DFT results

gaseous germanium tetraiodide (GeI4), Ge atom (bonded to 4 I), isolated molecule by r2SCAN+rVV10 → bond length Ge-I 2.51 Å